Computed values

formula & space group & system & method & electron work function [eV] \\
\hline
Ge1 Hg1 K1 Na1 & P2$_{1}$/m & (10$\bar{1}$) facet & r²SCAN+rVV10 & 2.19 \\
Al1 C4 V4 & I4/m & (100) facet & r2SCAN meta-GGA & 4.27 \\
B2 Mo2 W1 & Cmmm & (111) facet & r2SCAN meta-GGA & 4.86 \\
Br2 Hf2 Te1 & P6$_{3}$/mmc & (0001) facet & r2SCAN meta-GGA & 3.11 \\
Ni1 P1 Ti1 & Pnma & (210) facet, no spin & r2SCAN meta-GGA & 4.30 \\
Mn4Rh3Pt & R-3m & (0001) surface & r2SCAN meta-GGA & 4.34 \\
Sn1 V3 & Pm$\bar{3}$n & (111) facet & r2SCAN meta-GGA & 4.08 \\
ScNi2 & Fd-3m & (311) surface, no spin & r2SCAN meta-GGA & 3.91 \\